Relaxed structures from a DFT study of the reaction O-H* + InMe3 → O-InMe2* + CH4 (first ligand exchange) on Si0.5Ge0.5(100), with OH on each dimer's Si and H on its Ge, on alternate sides of the row

They can include metastable forms and reference structures, such as a clean host or a free molecule. Learned potentials proposed many of the starting structures, and made any amorphous part.

A slab (C3Ge28H33InO4Si28), relaxed in r2SCAN+rVV10 with the first 32 atoms held:
97
Lattice="11.0667 0 0 0 11.0667 0 0 0 27.5" pbc="T T F"
H 3.598 0.842 6.015
H 9.121 0.841 6.005
H 4.704 1.916 6.021
H 10.257 1.954 6.036
H 0.807 3.582 6.037
H 6.372 3.599 6.016
H 1.93 4.685 6.029
H 7.483 4.721 6.046
H 9.133 6.326 6.044
H 3.584 6.371 6
H 4.724 7.489 6.036
H 10.237 7.505 6.044
H 0.831 9.102 6.049
H 6.342 9.119 6.042
H 1.928 10.234 6.016
H 7.467 10.225 6.018
Ge 2.767 0 6.959
Ge 8.3 0 6.959
Si 0 2.767 6.959
Ge 5.533 2.767 6.959
Ge 2.767 5.533 6.959
Si 8.3 5.533 6.959
Si 0 8.3 6.959
Si 5.533 8.3 6.959
Si 1.383 1.383 8.343
Ge 6.917 1.383 8.343
Si 4.15 4.15 8.343
Ge 9.683 4.15 8.343
Si 1.383 6.917 8.343
Si 6.917 6.917 8.343
Ge 4.15 9.683 8.343
Ge 9.683 9.683 8.343
Si 2.726 2.81 9.673
Si 0.048 5.517 9.704
Ge 5.531 5.532 9.719
Ge 2.754 8.276 9.743
Si 8.258 8.307 9.687
Si 5.547 11.051 9.716
Ge 0.003 0.036 9.761
Ge 8.334 2.737 9.786
Ge 4.117 1.391 10.99
Ge 9.665 6.909 10.99
Si 1.373 4.136 11.13
Si 6.927 4.156 11.054
Si 1.399 9.693 11.067
Si 9.717 1.388 11.22
Ge 4.162 6.917 11.221
Ge 6.906 9.669 11.165
Si 8.26 5.553 12.342
Ge 5.534 2.779 12.382
Ge 11.055 8.319 12.391
Si 2.768 11.063 12.359
Si 0.046 2.759 12.552
Ge 2.737 5.489 12.624
Si 5.538 8.306 12.632
Ge 8.345 11.052 12.633
Si 1.456 1.302 13.82
Ge 9.631 4.226 13.791
Si 6.972 6.838 13.845
Si 4.086 9.772 13.826
Ge 6.835 1.421 13.935
Si 9.778 9.617 13.931
Ge 4.228 4.086 13.973
Ge 1.312 6.985 13.962
Si 4.997 0.438 15.121
Ge 3.259 2.178 15.148
Ge 7.794 3.323 15.128
Si 10.502 6.032 15.081
Ge 8.782 7.781 15.113
Ge 2.269 8.909 15.127
Si 0.501 10.633 15.098
Si 6.079 5.071 15.153
O 0.154 0.141 16.609
H 2.827 2.515 16.585
H 8.242 3 16.571
O 10.851 5.463 16.644
H 8.376 8.108 16.557
H 2.702 8.577 16.561
O 5.357 10.928 16.633
O 5.832 5.437 16.736
H 2.879 5.856 16.695
H 10.319 4.708 16.925
H 4.931 5.649 17.03
H 10.977 8.496 17.242
H 5.754 0.476 17.254
H 0.013 10.533 17.288
C 2.941 5.904 17.787
H 3.623 6.707 18.077
H 3.294 4.948 18.177
C 0.209 8.397 18.291
In 0.928 6.344 18.527
H 1.01 9.106 18.507
H 10.411 8.604 18.921
H 0.179 3.915 19.579
C 10.985 4.942 19.839
H 9.903 5.064 19.762
H 0.197 5.103 20.881

A slab (C3Ge28H33InO4Si28), relaxed in r2SCAN+rVV10 with the first 32 atoms held:
97
Lattice="11.0667 0 0 0 11.0667 0 0 0 27.5" pbc="T T F"
H 3.598 0.842 6.015
H 9.121 0.841 6.005
H 4.704 1.916 6.021
H 10.257 1.954 6.036
H 0.807 3.582 6.037
H 6.372 3.599 6.016
H 1.93 4.685 6.029
H 7.483 4.721 6.046
H 9.133 6.326 6.044
H 3.584 6.371 6
H 4.724 7.489 6.036
H 10.237 7.505 6.044
H 0.831 9.102 6.049
H 6.342 9.119 6.042
H 1.928 10.234 6.016
H 7.467 10.225 6.018
Ge 2.767 0 6.959
Ge 8.3 0 6.959
Si 0 2.767 6.959
Ge 5.533 2.767 6.959
Ge 2.767 5.533 6.959
Si 8.3 5.533 6.959
Si 0 8.3 6.959
Si 5.533 8.3 6.959
Si 1.383 1.383 8.343
Ge 6.917 1.383 8.343
Si 4.15 4.15 8.343
Ge 9.683 4.15 8.343
Si 1.383 6.917 8.343
Si 6.917 6.917 8.343
Ge 4.15 9.683 8.343
Ge 9.683 9.683 8.343
Si 2.723 2.808 9.674
Si 0.045 5.518 9.704
Ge 5.537 5.531 9.721
Ge 2.756 8.276 9.741
Si 8.256 8.305 9.689
Si 5.548 11.049 9.714
Ge 0.002 0.042 9.761
Ge 8.335 2.738 9.786
Ge 4.115 1.385 10.985
Ge 9.659 6.904 10.995
Si 1.363 4.132 11.129
Si 6.936 4.158 11.06
Si 1.401 9.699 11.058
Si 9.716 1.393 11.225
Ge 4.168 6.919 11.218
Ge 6.905 9.669 11.168
Ge 5.535 2.773 12.366
Si 8.273 5.542 12.366
Ge 11.053 8.33 12.372
Si 2.772 11.056 12.362
Si 0.036 2.763 12.569
Ge 2.731 5.491 12.603
Si 5.541 8.305 12.639
Ge 8.341 11.059 12.634
Si 1.456 1.296 13.816
Si 4.084 9.764 13.839
Ge 6.829 1.431 13.933
Ge 4.216 4.078 13.939
Ge 9.632 4.224 13.852
Si 6.973 6.833 13.855
Ge 1.307 6.992 13.927
Si 9.785 9.624 13.923
Si 4.999 0.439 15.12
Ge 3.259 2.179 15.137
Si 6.022 5.078 15.141
Si 10.521 6.062 15.102
Ge 8.784 7.796 15.11
Ge 2.264 8.888 15.133
Si 0.509 10.628 15.101
Ge 7.763 3.328 15.156
H 8.367 8.156 16.541
O 0.166 0.151 16.605
H 2.828 2.533 16.572
H 8.184 2.963 16.594
H 2.679 8.524 16.567
O 5.371 10.942 16.633
O 5.487 5.47 16.651
O 10.872 5.642 16.71
H 0.448 4.933 16.831
H 5.743 0.507 17.255
H 6.157 5.696 17.314
H 11.037 10.554 17.283
H 0.044 8.53 17.36
H 8.083 5.436 17.568
C 10.723 8.571 18.382
H 9.848 9.222 18.414
C 8.081 5.952 18.533
H 7.448 6.84 18.479
In 10.173 6.505 18.844
H 0.441 8.957 19.033
H 7.699 5.267 19.29
H 1.504 5.391 19.603
H 0.244 4.141 19.676
C 0.472 5.187 19.892
H 0.394 5.328 20.971

A slab (C3Ge28H33InO4Si28), relaxed in r2SCAN+rVV10 with the first 32 atoms held:
97
Lattice="11.0667 0 0 0 11.0667 0 0 0 27.5" pbc="T T F"
H 3.598 0.842 6.015
H 9.121 0.841 6.005
H 4.704 1.916 6.021
H 10.257 1.954 6.036
H 0.807 3.582 6.037
H 6.372 3.599 6.016
H 1.93 4.685 6.029
H 7.483 4.721 6.046
H 9.133 6.326 6.044
H 3.584 6.371 6
H 4.724 7.489 6.036
H 10.237 7.505 6.044
H 0.831 9.102 6.049
H 6.342 9.119 6.042
H 1.928 10.234 6.016
H 7.467 10.225 6.018
Ge 2.767 0 6.959
Ge 8.3 0 6.959
Si 0 2.767 6.959
Ge 5.533 2.767 6.959
Ge 2.767 5.533 6.959
Si 8.3 5.533 6.959
Si 0 8.3 6.959
Si 5.533 8.3 6.959
Si 1.383 1.383 8.343
Ge 6.917 1.383 8.343
Si 4.15 4.15 8.343
Ge 9.683 4.15 8.343
Si 1.383 6.917 8.343
Si 6.917 6.917 8.343
Ge 4.15 9.683 8.343
Ge 9.683 9.683 8.343
Si 2.721 2.804 9.673
Si 0.045 5.514 9.704
Ge 5.545 5.528 9.722
Ge 2.758 8.277 9.741
Si 8.254 8.303 9.687
Si 5.545 11.049 9.716
Ge -0.001 0.05 9.758
Ge 8.335 2.74 9.789
Ge 4.109 1.383 10.99
Ge 9.654 6.897 10.99
Si 1.403 9.71 11.049
Si 1.358 4.12 11.129
Si 6.944 4.16 11.073
Si 9.718 1.399 11.23
Ge 4.175 6.917 11.212
Ge 6.906 9.669 11.165
Ge 11.04 8.348 12.339
Ge 5.528 2.775 12.366
Si 8.284 5.541 12.39
Si 2.764 11.057 12.374
Si 0.038 2.757 12.593
Ge 2.737 5.479 12.58
Si 5.547 8.302 12.637
Ge 8.34 11.061 12.628
Si 4.088 9.757 13.837
Si 1.447 1.282 13.852
Ge 6.82 1.425 13.924
Ge 4.206 4.077 13.942
Ge 9.638 4.219 13.896
Si 6.978 6.84 13.867
Ge 1.305 6.995 13.852
Si 9.782 9.623 13.91
Si 4.996 0.433 15.12
Ge 3.262 2.175 15.148
Si 6.012 5.084 15.138
Si 10.559 6.087 15.082
Ge 8.801 7.799 15.113
Ge 2.268 8.853 15.102
Si 0.515 10.568 15.115
Ge 7.736 3.323 15.157
H 2.649 8.463 16.541
H 2.849 2.527 16.588
H 8.115 2.947 16.6
H 8.423 8.158 16.558
O 5.367 10.934 16.633
O 5.484 5.478 16.652
O 0.036 5.714 16.65
O 0.198 10.859 16.702
H 10.841 2.695 16.775
H 0.828 6.2 16.913
H 0.022 0.698 17.001
H 5.815 0.469 17.231
H 6.166 5.657 17.315
H 8.147 5.674 17.356
C 10.714 2.601 17.859
H 9.885 1.925 18.072
H 0.568 2.222 18.306
C 8.242 5.364 18.401
H 7.514 4.58 18.614
In 10.286 4.617 18.595
H 8.058 6.228 19.04
H 1.701 5.401 19.48
C 0.691 5.623 19.831
H 0.541 6.703 19.817
H 0.622 5.289 20.867

A slab (C3Ge28H33InO4Si28), relaxed in r2SCAN+rVV10 with the first 32 atoms held:
97
Lattice="11.0667 0 0 0 11.0667 0 0 0 27.5" pbc="T T F"
H 3.598 0.842 6.015
H 9.121 0.841 6.006
H 4.704 1.916 6.021
H 10.257 1.954 6.036
H 0.807 3.582 6.037
H 6.372 3.599 6.017
H 1.93 4.685 6.029
H 7.483 4.721 6.046
H 9.133 6.326 6.044
H 3.584 6.371 6
H 4.724 7.488 6.036
H 10.237 7.505 6.044
H 0.831 9.102 6.049
H 6.342 9.119 6.042
H 1.928 10.234 6.017
H 7.467 10.225 6.018
Ge 2.767 0 6.959
Ge 8.3 0 6.959
Si 0 2.767 6.959
Ge 5.533 2.767 6.959
Ge 2.767 5.533 6.959
Si 8.3 5.533 6.959
Si 0 8.3 6.959
Si 5.533 8.3 6.959
Si 1.383 1.383 8.343
Ge 6.917 1.383 8.343
Si 4.15 4.15 8.343
Ge 9.683 4.15 8.343
Si 1.383 6.917 8.343
Si 6.917 6.917 8.343
Ge 4.15 9.683 8.343
Ge 9.683 9.683 8.343
Si 2.723 2.807 9.677
Si 0.051 5.511 9.702
Ge 5.535 5.53 9.722
Ge 2.754 8.277 9.738
Si 8.257 8.304 9.688
Si 5.541 11.054 9.717
Ge 0.002 0.042 9.762
Ge 8.336 2.74 9.783
Ge 4.109 1.389 11.001
Ge 9.665 6.897 10.984
Si 1.368 4.129 11.138
Si 6.938 4.157 11.06
Si 1.403 9.698 11.059
Si 9.724 1.406 11.221
Ge 4.154 6.912 11.214
Ge 6.9 9.671 11.159
Ge 5.536 2.782 12.378
Si 8.284 5.537 12.358
Ge 11.062 8.312 12.362
Si 2.759 11.057 12.378
Ge 8.341 0.005 12.606
Si 0.045 2.764 12.587
Ge 2.73 5.485 12.623
Si 5.525 8.305 12.617
Si 6.96 6.836 13.812
Si 4.08 9.755 13.837
Si 1.447 1.288 13.856
Ge 6.842 1.43 13.927
Ge 9.643 4.231 13.867
Si 9.78 9.631 13.87
Ge 4.23 4.086 13.972
Ge 1.303 6.984 13.951
Ge 8.744 7.837 15.047
Si 5.021 0.42 15.106
Ge 3.289 2.158 15.139
Si 6.075 5.093 15.144
Si 10.465 6.118 15.097
Ge 2.258 8.89 15.137
Si 0.473 10.587 15.106
Ge 7.776 3.325 15.154
H 8.381 8.15 16.511
H 2.905 2.485 16.591
H 8.18 2.981 16.6
H 2.878 5.316 16.598
H 2.661 8.54 16.578
O 5.39 10.922 16.62
O 11.054 10.903 16.646
H 0.266 2.68 16.699
O 5.826 5.557 16.703
O 10.681 5.834 16.763
H 0.109 0.728 17.007
H 4.912 5.605 17.023
H 5.906 0.432 17.19
H 10.068 6.348 17.302
C 2.881 5.33 17.692
C 0.285 2.696 17.793
H 3.126 6.331 18.05
H 3.613 4.607 18.06
H 1.02 1.975 18.158
H 10.363 2.452 18.182
In 0.908 4.704 18.383
H 9.862 5.581 19.917
H 0.042 6.847 19.88
C 10.936 5.772 19.96
H 0.221 5.452 20.943

A slab (C2Ge28H29InO4Si28), relaxed in r2SCAN+rVV10 with the first 32 atoms held:
92
Lattice="11.0667 0 0 0 11.0667 0 0 0 27.5" pbc="T T F"
H 3.598 0.842 6.015
H 9.121 0.841 6.005
H 4.704 1.916 6.021
H 10.257 1.954 6.036
H 0.807 3.582 6.037
H 6.372 3.599 6.016
H 1.93 4.685 6.029
H 7.483 4.721 6.046
H 9.133 6.326 6.044
H 3.584 6.371 6
H 4.724 7.489 6.036
H 10.237 7.505 6.044
H 0.831 9.102 6.049
H 6.342 9.119 6.042
H 1.928 10.234 6.016
H 7.467 10.225 6.018
Ge 2.767 0 6.959
Ge 8.3 0 6.959
Si 0 2.767 6.959
Ge 5.533 2.767 6.959
Ge 2.767 5.533 6.959
Si 8.3 5.533 6.959
Si 0 8.3 6.959
Si 5.533 8.3 6.959
Si 1.383 1.383 8.343
Ge 6.917 1.383 8.343
Si 4.15 4.15 8.343
Ge 9.683 4.15 8.343
Si 1.383 6.917 8.343
Si 6.917 6.917 8.343
Ge 4.15 9.683 8.343
Ge 9.683 9.683 8.343
Si 2.727 2.809 9.677
Si 0.048 5.515 9.701
Ge 5.53 5.531 9.72
Ge 2.753 8.277 9.742
Si 8.258 8.309 9.686
Si 5.546 11.053 9.714
Ge 0.004 0.035 9.763
Ge 8.334 2.738 9.785
Ge 4.118 1.386 10.998
Ge 9.667 6.909 10.983
Si 1.369 4.133 11.131
Si 6.931 4.158 11.056
Si 1.396 9.688 11.071
Si 9.721 1.395 11.22
Ge 4.157 6.915 11.22
Ge 6.904 9.676 11.162
Si 8.27 5.552 12.339
Ge 5.545 2.775 12.386
Ge 11.062 8.3 12.39
Si 2.764 11.056 12.368
Si 0.038 2.762 12.562
Ge 2.716 5.5 12.622
Si 5.533 8.313 12.621
Ge 8.351 11.059 12.629
Si 1.442 1.29 13.828
Ge 9.662 4.272 13.803
Si 6.985 6.862 13.821
Si 4.081 9.761 13.834
Ge 4.211 4.082 13.949
Si 9.768 9.6 13.909
Ge 6.842 1.414 13.956
Ge 1.282 6.962 13.983
Si 4.995 0.428 15.123
Ge 3.263 2.171 15.137
Ge 7.78 3.38 15.089
Si 6.027 5.125 15.102
Ge 8.798 7.774 15.113
Ge 2.268 8.878 15.129
Si 0.487 10.583 15.079
Si 10.521 6.012 15.217
H 8.323 8.178 16.523
H 2.849 2.508 16.584
H 8.253 3.114 16.584
O 5.56 5.556 16.633
H 2.678 8.559 16.576
O 5.346 10.927 16.643
O 11.043 10.99 16.604
O 10.778 5.483 16.708
H 0.559 0.476 17.133
H 6.071 6.247 17.063
H 5.807 0.463 17.232
H 0.597 2.595 17.601
In 9.667 4.306 17.995
H 8.094 6.468 18.289
H 10.346 1.701 18.425
C 10.925 2.621 18.403
H 7.135 5.018 18.711
C 8.097 5.515 18.818
H 0.369 2.755 19.357
H 8.286 5.701 19.876

A slab (C2Ge28H29InO4Si28), relaxed in r2SCAN+rVV10 with the first 32 atoms held:
92
Lattice="11.0667 0 0 0 11.0667 0 0 0 27.5" pbc="T T F"
H 3.598 0.842 6.015
H 9.121 0.841 6.005
H 4.704 1.916 6.021
H 10.257 1.954 6.036
H 0.807 3.582 6.037
H 6.372 3.599 6.017
H 1.93 4.685 6.029
H 7.483 4.721 6.046
H 9.133 6.326 6.044
H 3.584 6.371 6
H 4.724 7.489 6.036
H 10.237 7.505 6.044
H 0.831 9.102 6.049
H 6.342 9.119 6.042
H 1.928 10.234 6.017
H 7.467 10.225 6.018
Ge 2.767 0 6.959
Ge 8.3 0 6.959
Si 0 2.767 6.959
Ge 5.533 2.767 6.959
Ge 2.767 5.533 6.959
Si 8.3 5.533 6.959
Si 0 8.3 6.959
Si 5.533 8.3 6.959
Si 1.383 1.383 8.343
Ge 6.917 1.383 8.343
Si 4.15 4.15 8.343
Ge 9.683 4.15 8.343
Si 1.383 6.917 8.343
Si 6.917 6.917 8.343
Ge 4.15 9.683 8.343
Ge 9.683 9.683 8.343
Si 2.723 2.805 9.676
Si 0.049 5.517 9.701
Ge 5.542 5.527 9.723
Ge 2.756 8.275 9.74
Si 8.253 8.303 9.687
Si 5.546 11.051 9.715
Ge 0 0.048 9.759
Ge 8.332 2.74 9.787
Ge 4.119 1.388 10.996
Ge 9.659 6.902 10.984
Si 1.365 4.13 11.129
Si 6.944 4.162 11.074
Si 1.4 9.703 11.051
Si 9.717 1.4 11.225
Ge 4.167 6.914 11.214
Ge 6.899 9.668 11.165
Ge 5.529 2.786 12.384
Si 8.303 5.535 12.375
Ge 11.038 8.344 12.352
Si 2.776 11.042 12.367
Si 0.031 2.774 12.574
Ge 2.729 5.494 12.602
Si 5.539 8.294 12.637
Ge 8.334 11.062 12.621
Si 1.454 1.295 13.799
Si 7.001 6.846 13.835
Ge 6.828 1.425 13.928
Ge 9.659 4.238 13.891
Ge 1.247 6.963 13.884
Si 9.748 9.61 13.91
Si 4.088 9.747 13.859
Ge 4.217 4.1 13.972
Si 5.008 0.43 15.123
Ge 3.261 2.164 15.132
Ge 7.777 3.311 15.147
Si 6.085 5.096 15.124
Ge 8.796 7.777 15.127
Ge 2.205 8.869 15.079
Si 0.464 10.625 15.055
Si 10.547 6.046 15.211
H 8.345 8.182 16.539
O 0.017 0.026 16.588
H 2.816 2.482 16.578
H 8.157 2.959 16.6
H 2.525 8.485 16.57
O 5.802 5.659 16.654
O 11.011 5.723 16.713
O 5.383 10.976 16.654
H 0.554 0.717 16.987
H 3.086 5.269 17.002
H 6.102 0.367 17.097
H 5.111 5.231 17.17
In 1.184 6.853 17.934
C 2.922 5.609 18.026
H 10.81 9.129 18.064
H 3.782 6.161 18.402
H 2.721 4.744 18.657
C 0.015 8.399 18.825
H 10.177 7.941 19.223
H 0.561 8.899 19.623

A slab (C2Ge28H29InO4Si28), relaxed in r2SCAN+rVV10 with the first 32 atoms held:
92
Lattice="11.0667 0 0 0 11.0667 0 0 0 27.5" pbc="T T F"
H 3.598 0.842 6.015
H 9.121 0.841 6.005
H 4.704 1.916 6.021
H 10.257 1.954 6.036
H 0.807 3.582 6.037
H 6.372 3.599 6.016
H 1.93 4.685 6.029
H 7.483 4.721 6.046
H 9.133 6.326 6.044
H 3.584 6.371 6
H 4.724 7.489 6.036
H 10.237 7.505 6.044
H 0.831 9.102 6.049
H 6.342 9.119 6.042
H 1.928 10.234 6.016
H 7.467 10.225 6.018
Ge 2.767 0 6.959
Ge 8.3 0 6.959
Si 0 2.767 6.959
Ge 5.533 2.767 6.959
Ge 2.767 5.533 6.959
Si 8.3 5.533 6.959
Si 0 8.3 6.959
Si 5.533 8.3 6.959
Si 1.383 1.383 8.343
Ge 6.917 1.383 8.343
Si 4.15 4.15 8.343
Ge 9.683 4.15 8.343
Si 1.383 6.917 8.343
Si 6.917 6.917 8.343
Ge 4.15 9.683 8.343
Ge 9.683 9.683 8.343
Si 2.727 2.809 9.678
Si 0.049 5.514 9.701
Ge 5.53 5.531 9.72
Ge 2.753 8.277 9.742
Si 8.258 8.308 9.686
Si 5.545 11.054 9.715
Ge 0.004 0.035 9.763
Ge 8.334 2.738 9.784
Ge 4.116 1.387 11
Ge 9.667 6.908 10.981
Si 1.37 4.132 11.132
Si 6.932 4.158 11.056
Si 1.396 9.689 11.071
Si 9.722 1.396 11.219
Ge 4.156 6.915 11.219
Ge 6.904 9.675 11.161
Si 8.271 5.552 12.338
Ge 5.544 2.778 12.388
Ge 11.062 8.3 12.387
Si 2.763 11.057 12.371
Si 0.039 2.762 12.564
Ge 2.717 5.499 12.624
Si 5.531 8.313 12.619
Ge 8.351 11.059 12.625
Si 1.441 1.289 13.835
Ge 9.664 4.272 13.805
Si 6.983 6.862 13.817
Si 4.081 9.76 13.835
Si 9.768 9.601 13.903
Ge 6.843 1.414 13.953
Ge 4.211 4.083 13.954
Ge 1.281 6.963 13.981
Si 5 0.424 15.123
Ge 3.265 2.168 15.142
Ge 7.783 3.377 15.09
Si 6.031 5.127 15.103
Ge 8.792 7.779 15.107
Ge 2.268 8.877 15.129
Si 0.484 10.578 15.081
Si 10.517 6.022 15.214
H 8.318 8.176 16.52
H 2.855 2.504 16.589
H 8.259 3.107 16.583
O 5.58 5.565 16.637
H 2.676 8.56 16.576
O 5.358 10.925 16.642
O 11.029 10.965 16.607
O 10.77 5.514 16.713
H 6.07 6.287 17.041
H 0.528 0.463 17.141
H 5.874 0.44 17.206
H 0.485 2.521 17.352
In 9.69 4.295 17.986
C 11.016 2.643 18.294
H 8.136 6.446 18.438
H 10.48 1.735 18.558
H 7.145 4.976 18.66
C 8.106 5.443 18.865
H 0.664 2.896 19.077
H 8.246 5.511 19.943

A slab (C2Ge28H29InO4Si28), relaxed in r2SCAN+rVV10 with the first 32 atoms held:
92
Lattice="11.0667 0 0 0 11.0667 0 0 0 27.5" pbc="T T F"
H 3.598 0.842 6.015
H 9.121 0.841 6.006
H 4.704 1.916 6.021
H 10.257 1.954 6.036
H 0.807 3.582 6.037
H 6.372 3.599 6.017
H 1.93 4.685 6.029
H 7.483 4.721 6.046
H 9.133 6.326 6.044
H 3.584 6.371 6
H 4.724 7.488 6.036
H 10.237 7.505 6.044
H 0.831 9.102 6.049
H 6.342 9.119 6.042
H 1.928 10.234 6.017
H 7.467 10.225 6.018
Ge 2.767 0 6.959
Ge 8.3 0 6.959
Si 0 2.767 6.959
Ge 5.533 2.767 6.959
Ge 2.767 5.533 6.959
Si 8.3 5.533 6.959
Si 0 8.3 6.959
Si 5.533 8.3 6.959
Si 1.383 1.383 8.343
Ge 6.917 1.383 8.343
Si 4.15 4.15 8.343
Ge 9.683 4.15 8.343
Si 1.383 6.917 8.343
Si 6.917 6.917 8.343
Ge 4.15 9.683 8.343
Ge 9.683 9.683 8.343
Si 2.727 2.808 9.678
Si 0.047 5.513 9.701
Ge 5.532 5.53 9.72
Ge 2.753 8.278 9.742
Si 8.258 8.308 9.687
Si 5.545 11.052 9.716
Ge 0.003 0.037 9.762
Ge 8.335 2.738 9.785
Ge 4.117 1.385 10.999
Ge 9.664 6.905 10.983
Si 1.366 4.129 11.131
Si 6.934 4.159 11.057
Si 1.396 9.691 11.068
Si 9.72 1.396 11.222
Ge 4.159 6.916 11.217
Ge 6.906 9.676 11.165
Si 8.268 5.553 12.346
Ge 5.547 2.775 12.384
Ge 11.059 8.304 12.38
Si 2.761 11.058 12.371
Si 0.035 2.762 12.57
Ge 2.718 5.497 12.612
Si 5.536 8.31 12.622
Ge 8.353 11.06 12.632
Si 1.439 1.289 13.839
Ge 9.662 4.276 13.816
Si 6.984 6.862 13.833
Si 4.086 9.764 13.831
Ge 4.213 4.086 13.944
Si 9.767 9.593 13.907
Ge 6.843 1.418 13.96
Ge 1.282 6.962 13.963
Si 4.996 0.429 15.124
Ge 3.266 2.173 15.137
Ge 7.791 3.372 15.112
Si 6.048 5.103 15.107
Ge 8.795 7.776 15.123
Ge 2.27 8.874 15.116
Si 0.484 10.573 15.081
Si 10.53 6.028 15.215
H 8.336 8.173 16.537
H 2.862 2.512 16.586
H 8.243 3.134 16.613
H 2.677 8.548 16.565
O 5.345 10.93 16.646
O 11.039 10.942 16.613
O 5.728 5.477 16.696
O 10.823 5.526 16.707
H 5.096 6.185 16.851
H 0.52 0.468 17.137
H 5.877 0.435 17.205
H 0.42 2.521 17.246
In 9.762 4.356 18.046
C 11.029 2.642 18.228
H 7.492 5.789 18.246
H 10.471 1.752 18.511
H 0.743 2.842 18.962
C 8.288 5.599 18.963
H 8.773 6.538 19.226
H 7.871 5.134 19.854

A slab (C2Ge28H29InO4Si28), relaxed in r2SCAN+rVV10 with the first 32 atoms held:
92
Lattice="11.0667 0 0 0 11.0667 0 0 0 27.5" pbc="T T F"
H 3.598 0.842 6.015
H 9.121 0.841 6.006
H 4.704 1.916 6.021
H 10.257 1.954 6.036
H 0.807 3.582 6.037
H 6.372 3.599 6.017
H 1.93 4.685 6.029
H 7.483 4.721 6.046
H 9.133 6.326 6.044
H 3.584 6.371 6
H 4.724 7.488 6.036
H 10.237 7.505 6.044
H 0.831 9.102 6.049
H 6.342 9.119 6.042
H 1.928 10.234 6.017
H 7.467 10.225 6.018
Ge 2.767 0 6.959
Ge 8.3 0 6.959
Si 0 2.767 6.959
Ge 5.533 2.767 6.959
Ge 2.767 5.533 6.959
Si 8.3 5.533 6.959
Si 0 8.3 6.959
Si 5.533 8.3 6.959
Si 1.383 1.383 8.343
Ge 6.917 1.383 8.343
Si 4.15 4.15 8.343
Ge 9.683 4.15 8.343
Si 1.383 6.917 8.343
Si 6.917 6.917 8.343
Ge 4.15 9.683 8.343
Ge 9.683 9.683 8.343
Si 2.723 2.805 9.676
Si 0.049 5.516 9.701
Ge 5.543 5.527 9.724
Ge 2.756 8.274 9.74
Si 8.253 8.304 9.687
Si 5.546 11.051 9.715
Ge 11.065 0.048 9.759
Ge 8.331 2.74 9.788
Ge 4.12 1.389 10.996
Ge 9.659 6.901 10.984
Si 1.399 9.703 11.05
Si 1.365 4.129 11.129
Si 6.943 4.161 11.076
Si 9.715 1.401 11.227
Ge 4.167 6.913 11.214
Ge 6.9 9.669 11.165
Ge 11.039 8.343 12.35
Ge 5.534 2.781 12.389
Si 8.303 5.535 12.375
Si 2.777 11.042 12.364
Ge 8.33 -0.001 12.625
Si 0.03 2.775 12.574
Ge 2.73 5.491 12.604
Si 5.538 8.296 12.633
Si 1.454 1.294 13.797
Si 7.001 6.848 13.832
Ge 6.827 1.423 13.946
Ge 9.654 4.237 13.892
Ge 1.25 6.964 13.884
Si 9.75 9.611 13.906
Si 4.093 9.754 13.857
Ge 4.222 4.1 13.974
Si 4.986 0.453 15.138
Ge 3.249 2.174 15.137
Si 6.091 5.1 15.125
Ge 8.802 7.776 15.122
Ge 2.213 8.87 15.077
Si 0.466 10.623 15.053
Ge 7.778 3.311 15.159
Si 10.554 6.04 15.209
H 8.348 8.186 16.535
O 0.009 0.022 16.583
H 2.804 2.485 16.582
H 8.167 2.972 16.608
O 5.799 5.695 16.644
H 2.543 8.482 16.565
O 5.289 0.084 16.728
O 11.02 5.709 16.708
H 5.99 10.515 16.897
H 0.541 0.711 16.991
H 3.13 5.252 17.061
H 5.243 5.168 17.225
In 1.193 6.837 17.933
H 10.8 9.108 18.007
C 2.923 5.59 18.078
H 3.773 6.132 18.487
H 2.69 4.726 18.7
C 0.005 8.392 18.781
H 10.167 7.934 19.182
H 0.538 8.911 19.576
